Computed values

bare TiN(100), N atom (in H3N2; bonded to H and N, and to Ti of the surface) of the adsorbed product of the step N2H4 → NHNH2* + H* (N2H4 dissociates at a bond to H), coverage 0.86 per nm²; r²SCAN ΔSCF on r²SCAN+rVV10 geometries (remark: not checked against measurements; the program warned about the relaxation's electronic state; the product may have lower forms); N 1s binding energy shift with respect to N bound to 2 H and another N in gaseous N2H4 (adsorbate-free surface's work function added) -5.00 eV; ΔBE_initial(N 1s) vs N bonded to 2 H and N in gas-phase N2H4 (adsorbate-free surface WF added) -1.24 eV; N 1s binding-energy shift due to final-state screening (relative to N with bonds to 2 H and N in N2H4 vapour, after adding the adsorbate-free surface's work function) -3.76 eV
aqueous oxidation of the Si-Ge bond of SiH2-Ge on an edge of a ten-atom cage cut from silicon and capped with H, as on a (100) face, with Si elsewhere (a cluster model of SiGe) by peracetic acid, 1 M etchant, 3 extra explicit solvent waters, competing path to the lowest found, oxidation in multiple steps; PBE0-D3(BJ)/SMD//B3LYP-D4 (remark: this method missed its lab check; ωB97M-V's barriers for Ge and SiGe are far above those from measured etch rates); Gibbs free energy barrier at 25 °C (largest rise from the reactants or any preceding minimum) 101.9 kJ/mol
bare diamond(100), with symmetric dimers (2×1), C atom (in C2H5S; bonded to 2 H, C and S) of reacted EtSH (split into C2H5S (on C) and H (on C)), adsorbed at an areal density of 0.99/nm²; PBEsol ΔSCF on r²SCAN+rVV10 geometries (remark: not checked against measurements; other products may be lower); core-level binding-energy shift of C 1s with respect to C bonded to 2 H, C and S in EtSH vapor -1.02 eV
porous organosilicate glass (SiCOH) with two methyl groups to three Si (modelled as Si27C18O45H54), reaction Si-CH3 + H2S → Si-SH + CH4 of one molecule with one Si-CH3 bond, at one 1.84 Å bond picked for a low product, with the attacked Si bonded to 3 O and 1 C, and the leaving C to 3 H and 1 Si at angles of 109°, 111° and 113° to the bond; transition-state theory on r²SCAN+rVV10 (remark: not checked against measurements; the glass is a bond-switching model; no tunnelling or back reaction); log10(A/s⁻¹) at 900 °C (ZPE term included in A) 12.3
α-cristobalite SiO2(101) surface with 4.9 single silanol groups/nm², reaction O-WF5* + H2Se → O-WF4(SeH)* + HF (co-reactant's ligand exchange; following O-H* + WF6 → O-WF5* + HF; the grafted W is bonded to one O of the surface), simulation cell of area 1.63 nm²; transition-state theory on HSE06-D3(BJ)//r²SCAN+rVV10 with a ωB97M-V cluster correction (remark: r2SCAN+rVV10 missed its lab check on barriers; a higher saddle may lie on the way); log10(k/s⁻¹) from the adsorbed state at 300 °C -0.4; log10(k/s⁻¹) from the adsorbed state at 400 °C 1.0
β-Si3N4, Rh_i, +1 charge state, S = 1, near-S6 symmetry; DD-PBE0 on HSE06 geometries; total spin population on the N atoms 0.36 electrons; total spin population on the Rh atoms 1.64 electrons; total spin population on the Si atoms 0.00 electrons
In-Ga-O in the amorphous phase (In:Ga at. ratio 1:5), Ga atom (bonded to 4 O; 2.63 Å from the defect) at interstitial H (charge +1; as a hydroxyl; nearest metals Ga at 2.4 Å, Ga at 2.6 Å, Ga at 2.7 Å, In at 2.8 Å and In at 2.9 Å); r2SCAN meta-GGA (remark: not checked against measurements; a learned potential made the glass; without the cell's charged background, about 0.2 eV higher per unit of positive charge; with the core hole its sign may differ); Ga 1s binding energy shift without final-state effects, relative to the Ga average in the defect-free film 0.20 eV; initial-state ΔBE(Ga 1s) vs. the same atom without the defect -0.02 eV
the gas-phase dissociative ionization e⁻ + ScCl3(NMe3) → ScCl3 + NMe3⁺ + 2 e⁻; ωB97M-V//ωB97X-D3(BJ) (remark: not checked against measurements); reaction threshold energy from thermochemistry at 0 K 9.57 eV
the aqueous cleavage of the Si-Si bond of Si(SiH3)F2-SiH3 (a cluster model of silicon) by water, 2 further explicit waters, in pure water, associative path; r²SCAN-D4/SMD//B3LYP-D4 (remark: this method missed its lab check); Gibbs free energy barrier at 25 °C (largest rise from the reactants or any preceding minimum) 85.4 kJ/mol; lg(k/s⁻¹) per bond from Eyring theory in pure H2O at 25 °C -2.2
clean In0.5Ga0.5As(110), etch step *InCl2 + Cl2(g) → *InCl2-Cl + Cl (on 1 As and 1 In), where Cl is shared with In (Cl2 splitting its Cl-Cl bond; once the site has reacted with 2 Cl2), cell area 1.46 nm²; r²SCAN+rVV10 (remark: not checked against measurements; the alloy is an ordered stand-in); E(lowest product found) − E(separated reactants) for the same dissociation (product bonding may differ from the equation) -2.77 eV
SiH2Cl2(a) → SiHCl2(a) + H(a) on Si-terminated NbSi2(10-12) predosed to a coverage of 6.5 Br atoms/nm², A = 1.53 nm²; optB88-vdW//rev-vdW-DF2 (remark: not checked against measurements; the surface itself rearranges; an adsorbed state may be short-lived); reaction energy at infinite separation of the adsorbed species 0.52 eV
corundum (Al2O3), nearest-neighbor C_O–Mg_Al pair, charge 0, spin 1/2, about C1 symmetry, nucleus: Mg with 5 O at 1.94 to 2.17 Å, part of the defect, 2.44 Å from the atom with the most spin; PBEsol on HSE06 geometries; ²⁵Mg quadrupolar coupling constant C_Q 6.93 MHz; atomic spin population (Voronoi partitioning) 0.028 electrons
Si0.5Ge0.5(100)-(2×1) slab whose dimer atoms each carry one H, surface Ge atom (bonded to H and 2 Ge, and to In of the adsorbate; 0.1 Å above the adsorbate-free surface's top heavy atom) beside reacted InCl3 (inserted into a surface Ge-Si bond), adsorbed at an areal density of 0.82/nm²; r²SCAN+rVV10 (remark: one random arrangement of the alloy; other products may be lower); bond distance R(Ge–H) 1.55 angstrom; Ge-Ge bond length (min) 2.43 angstrom; upper end of the Ge–Ge bond-length range 2.44 angstrom; substrate–adsorbate bond distance d(Ge–In) 2.58 angstrom
Pca2₁ Hf0.5Zr0.5O2 with 6.25% Ba on cation sites, compensated by vacancies on 3.12% of O sites, (001) layer under equibiaxial strain of +2%, one Hf15Zr15Ba2O62 special quasi-random cell, domain-wall-free switching through Pbcm with oxygen displaced across the cation layers; r²SCAN+rVV10 (remark: this method missed its lab check; real films switch at far lower fields); intrinsic coercive field from the maximum slope of the switching path, forward 16.1 MV/cm; intrinsic switching field from the maximum slope of the energy path, backward 16.2 MV/cm
rhodium (100) surface, bare before adsorption, with 20.9 × 10¹⁴ F atoms/cm² adsorbed, removal of one surface atom as RhF(g), cell area 1.15 nm²; RPBE//r²SCAN+rVV10 (remark: not checked against measurements; a rebuilt layer, which a real surface needn't reach; an upper bound; its electronic state is in doubt; r2SCAN+rVV10's magnetism here may be an artefact); minimum removal energy over the sites sampled, any ligands coming from the surface 3.94 eV
wurtzite GaN, nearest-neighbor Zn_Ga–V_Ga pair, net magnetization 1 μB (q = +1), 0 μB (q = 0); HISS (remark: the same atoms are lower as another defect; from an extrapolated curve; such barriers missed their lab check, and real ones can be far lower); height of the crossing point above the initial-state minimum in the configuration coordinate diagram, hole capture at q = 0 0.27 eV
bare hexagonal La2O3(0001), ordered monolayer of the sulfonic acid C4H10O3S (R-SO3H → RSO3* + H*, R = butyl, H* on a surface anion), molecular coverage 3.74 nm⁻², 2 per periodic cell; r²SCAN+rVV10 on rev-vdW-DF2 geometries (remark: this kind of calculation missed its lab check; such changes were mostly too negative; includes a rearrangement of the surface); work function change upon coating (vacuum level shift, no band bending) -0.64 eV
initially bare W(110), then modified (added H: 1.2 per nm²), recoil ejection of W from the surface, kick along the outward normal to the W atom, which has 10 W-W and 1 W-H bonds to the surface and lies 1.10 Å below the highest atom, 0.85 nm² cell at 0 K; r²SCAN molecular dynamics (remark: not checked against measurements; the free atom's calculated spin isn't the real one's); estimated final outward KE of ejected W following a recoil of 11.1 eV 0.44 eV; estimated final outward KE of ejected W following a recoil of 14.34 eV 3.82 eV
regular Si-Si bond with added H and Cl near the interface of Si4O5N2 on Si(001), distance from interface 1 into the Si: 1.0 Å; HSE06 hybrid DFT (remark: one site in one model; the defect moves or rebonds away from this site; not checked against measurements); ΔE of passivation with H2 and Cl2 molecular references at E_F = E_midgap(Si), negative = exothermic -1.07 eV; passivation reaction energy (negative if exothermic) from HCl (Fermi level at mid-gap of Si) -0.09 eV
hexagonal MoC in P-6m2, #187, vacancy-assisted Be migration, C-substitutional, in a pair with V_C, rich limits at Δμ_i = 0 or zero vacancy formation energy, whichever is reached first, without other compounds; r2SCAN meta-GGA (remark: this method missed its lab check; diffusion in real samples may be far faster); activation energy of diffusion with equilibrium vacancies, Mo-rich 3.76 eV; activation energy of diffusion with equilibrium vacancies, C-rich 4.19 eV
In-Zn-O in the amorphous phase (In:Zn at. ratio 1:5), Zn atom (bonded to 5 O; 3.86 Å from the defect) at an O vacancy holding one H (charge +1; as H on metal; the missing O was bonded to 4 Zn; nearest metals Zn at 1.9 Å, Zn at 2.0 Å, Zn at 2.1 Å, Zn at 2.1 Å and Zn at 3.5 Å); r2SCAN meta-GGA (remark: such values missed their lab check; a learned potential made the glass); ⁶⁷Zn C_Q 10.3 MHz; asymmetry parameter of the nuclear quadrupole interaction 0.72
zinc-blende AlAs in F-43m, #216, nearest-neighbor Be_Al–V_As pair, lowest-energy configuration for each charge state; DD-r²SCAN (remark: not checked against measurements); V_rel (q = +2, E_F = VBM) 6.6 Å3; relaxation volume of the defect with charge +2, electron chemical potential at the CBM 0.8 Å3; change in formation energy per unit tensile biaxial strain in the (001) plane for charge state +2 with the Fermi level at the valence band maximum -34 meV/%; strain derivative of the defect formation energy for uniaxial stress along [110] (tensile strain positive), charge state +2, E_F at the VBM, minimum over defect orientations -21 meV/%; maximum strain derivative of the defect formation energy over orientations, uniaxial tension along [110], charge state +2, Fermi level at the VBM -12 meV/%
RuCp2 adsorbed on bare β-Mo2N(001), molecular adsorption, coverage 0.69 nm⁻²; r²SCAN+rVV10 (remark: partly dissociated, with a bond stretched by over 18%; the surface is metastable, as it has a lower form); work function change upon adsorption -0.27 eV
the gas-phase abstraction Sn(N(CH3)2)4 + OH → Sn(CH3NCH2)(N(CH3)2)3 + H2O; ωB97X-D3(BJ); Sn Hirshfeld charge (first product) 0.67 e; r(O–H) for the bond formed in the second product 0.96 angstrom; Mayer bond order of the second product's new oxygen–hydrogen bond 1.00; Hirshfeld atomic charge of O in the second reaction product -0.33 e
acetic acid adsorbed on 4H-SiC(000-1), with one H on each top C atom, molecular adsorption, coverage 1.02 nm⁻²; r²SCAN+rVV10; deformation energy of the substrate 0.01 eV; energy cost of distorting the adsorbate from its free geometry to its adsorbed geometry 0.00 eV; interaction energy between the distorted adsorbate and distorted surface -0.30 eV; adsorption energy contribution from nonlocal vdW correlation -0.20 eV
otherwise bare GaAs (110) face strained +1.5% parallel to the surface, reaction CH3* + H* → CH4(g) (recombinative desorption) at two bonded surface atoms (Ga-CH3 and As-H), surface supercell of 1.39 nm²; RPBE//r²SCAN+rVV10 (remark: not checked against measurements); reaction energy ΔE_r to the isolated products -0.65 eV; ΔE(ads. products), pre-desorption reaction energy -0.51 eV; desorption energy of the volatile product -0.13 eV
vacancy-compensated 12.5 cation% Al-doped ZrO2 in the polar Pca21 structure (3.12% of O sites vacant, dopants grouped on neighbouring cation sites), variable-cell relaxation to zero stress, Zr28Al4O62 supercell; DFT-LDA (remark: not checked against measurements); unit-cell parameter a 5.172 angstrom; b-axis lattice constant 4.967 angstrom; lattice constant c 4.996 angstrom
wurtzite AlN in P6_3mc, #186, nearest-neighbor Li_Al–H_i pair, charge -1, C3v symmetry, atom: the defect's H, with 1 N and 1 Li as neighbours; r2SCAN meta-GGA; N–H–Li bond angle 179 °; H···A distance (A = nearest acceptor faced by N–H, here N) 2.57 angstrom; D···A distance (N–H···N, nearest acceptor faced by the bond) 3.33 angstrom; N-H···N angle to the nearest acceptor that the N-H bond points toward 132 °
m-ZrO2 (-111) slab in vacuum (P21/c, 6 cation layers), H2O coverage of 2 per face, 2 Y in place of Zr and 1 missing O per 44 Å² cell, central-layer dopants; r²SCAN on r²SCAN+rVV10 geometries (remark: not checked against measurements); doping reaction energy (reactant: bixbyite Y2O3, by-product: monoclinic ZrO2) 0.704 eV per Y
hydroxylated wurtzite ZnO(0001), with 5.6 bridging OH per nm², C atom (bonded to 3 H and N; C-N 1.45 Å; one of 4 alike) of intact adsorbed Hf(NMe2)4, coverage 0.92 per nm²; r²SCAN on r²SCAN+rVV10 geometries (remark: the slab has an unscreened polarization field; a bond of the surface opens); ground-state partial charge on C from Bader analysis 0.35 e; QTAIM charge of C in the presence of the core hole, including the hole's charge -0.75 e; screening electrons gained by the adsorbate with the core hole (Bader count, which overstates charge transfer) 0.17; max–min spread in initial-state C 1s chemical shifts among like atoms 0.12 eV
gas-phase reaction Rh(C2H5C5H4)(CO)2 + PH3 → Rh(PH2)(CO)2 + C2H5C5H5, EtCpH: 1-ethylcyclopentadiene; transition-state theory with Eckart tunneling on ωB97M-V//ωB97X-D3(BJ) (remark: this method missed its lab check on rates); base-10 logarithm of the high-pressure-limit probability of reaction per collision at 100 °C -19.2; base-10 logarithm of the high-pressure-limit probability of reaction per collision at 200 °C -16.1; base-10 logarithm of the high-pressure-limit probability of reaction per collision at 300 °C -14.1; base-10 logarithm of the high-pressure-limit probability of reaction per collision at 400 °C -12.7
monoclinic HfO2 in P21/c, Sc on Hf's site next to Ti on Hf's site, charge 0, spin 1/2, about C1 symmetry, nucleus: O with 2 Hf at 2.04 to 2.05 Å and 1 Sc at 2.12 Å, 2.7 Å from the atom with the most spin; r²SCAN on HSE06 geometries (remark: a lower, rearranged state exists; in a test radical the isotropic part was over 25% off the all-electron value); ¹⁷O isotropic hyperfine coupling constant -12.5 MHz; anisotropic ¹⁷O hyperfine coupling constant b (A∥ = a + 2b) -13.3 MHz